Task: estimate the hybrid DFT (HSE06) result for interstitial H near the interface of HfO2/SiO2 on Si0.75Ge0.25(001) strained to Si (1.6 Å into the amorphous SiO2 from interface 1, the upper (001) face of Si0.75Ge0.25 against SiO2, bonded to 1 O at charge +1, bonded to 1 Si at charge -1) (remark: one site in one model; one charge is only metastable; a lower state of another sort isn't counted; this method missed its lab check).
Answer: 0/-1 CTL relative to the Si₀.₇₅Ge₀.₂₅ VBM -1.39 eV, E_CBM(Si₀.₇₅Ge₀.₂₅) − ε(0/-1) 2.30 eV, Et − Ev (0/-1), a-SiO₂ 2.72 eV, trap depth below the conduction band of amorphous SiO₂, 0/-1 transition 4.76 eV, Et − Ev (0/-1), a-HfO₂ 2.07 eV and trap depth below the conduction band of amorphous HfO₂, 0/-1 transition 3.49 eV